Computed values

Crystal  Space group  System  Method  Remark  Result  measured
LiGeSiN3  Cc  -  r2SCAN+rVV10  -  ΔHf -0.94 eV/atom  -
NaInHfTeSe6  C2  -  r2SCAN+rVV10  -  net spin moment 0.00 μB/atom  -
LiAlSi2As4  Pmn2_1  -  DFT (r2SCAN)  -  mass per unit volume 3.73 g cm⁻³; atomisation energy per atom 3.59 eV/atom  -
LiMgZnAlS4  Pc  -  G0W0 from r2SCAN (with r2SCAN's spin-orbit coupling added)  -  calculated direct QP gap (G₀W₀+SOC) 5.39 eV; calculated direct QP gap minus fundamental QP gap (G_0W_0, SOC included) 0.00 eV  -
(1 0 0) rock salt TiN surface  Fm-3m  slab: large  the study of adsorption in BEEF-vdW (on RPBE's structures)  -  BEEF-vdW error estimate for E_ads(H) 0.22 eV  -
FeSi5O12  P2  -  r2SCAN+U  the magnetic order is undecided  maximum atomic magnetic moment μ_max 3.31 Bohr magnetons; magnetization 0.20 T; FM stabilisation energy against the most favourable competing order 0.0 meV per magnetic atom  -
Cs2Li3WAs3Se  Pc  -  DFT (r2SCAN)  -  bulk modulus K 23 GPa  -
InGa6TcSi8O28  P1  -  DFT (r2SCAN)  -  ΔHf -2.49 eV/atom  -
(11-20) ordered W0.5Mo0.5SeS surface  P3m1  -  r2SCAN+rVV10  -  surface formation energy 2.01 J m⁻²  -
Sc4RhSn4  C2/m  (001) surface  DFT (r2SCAN)  -  surface formation energy 0.96 J m⁻²  -
ThMg7B16  P6/mmm  -  DFT (r2SCAN)  -  shear modulus of elasticity 114 GPa; E-modulus 274 GPa  -
Pt3Sn2  Cmcm  -  DFT (r2SCAN)  -  bulk modulus K 158 GPa  -
RbScTe2  P6_3/mmc  -  hybrid DFT (HSE06)  -  calculated energy band gap 1.64 eV  -
ordered ZnIn0.5Ga0.5SbTe  P1  -  r2SCAN+rVV10  -  shear modulus of elasticity 25 GPa; E-modulus 64 GPa  -
BiMg16Si7O31F  R3m  -  r2SCAN0  -  calculated energy band gap 6.91 eV  -
CsRbNi12In14  P-3m1  -  r2SCAN+rVV10  -  bulk modulus K 47 GPa  -
CuZnAlTe3  Cm  -  HSE06 with spin-orbit coupling  -  calculated energy band gap 1.64 eV  -
Ti8Ru13Ge7  P4/nmm  -  DFT (r2SCAN)  -  bulk modulus K 229 GPa  -
Ni13FeO14  C2/m  -  r2SCAN+U  -  maximum atomic magnetic moment μ_max 3.37 Bohr magnetons; magnetization 0.00 T; FM stabilisation energy against the most favourable competing order -106 meV per magnetic atom  -
Sc3HfC3  Pm-3m  -  r2SCAN+rVV10  the magnetic order is undecided  net spin moment 0.05 μB/atom  -
beta-Nb2N  P-31m  dilute Cu solute  DFT (r2SCAN)  -  enthalpy of solution of Cu 2.16 eV; dissolution energy of copper at saturation 2.16 eV; change in supercell volume due to one Cu atom -2.2 Å3; ΔH_sol(saturation) − ΔH_sol(elemental reference) 0.00 eV  -
SrCu2GeSe4  Ama2  -  r2SCAN+rVV10  -  mass per unit volume 5.34 g cm⁻³; ΔE vs. competing phases 13 meV per atom; atomisation energy per atom 3.94 eV/atom  density = 5.279 g/cm³ (orthorhombic, single crystal, from X-ray cell)
Cd14O(BO3)8  P1  -  DFT (r2SCAN)  -  shear modulus of elasticity 35 GPa; E-modulus 93 GPa  -
RbSbS3  Pbcm  -  hybrid DFT (HSE06)  -  calculated energy band gap 2.09 eV  -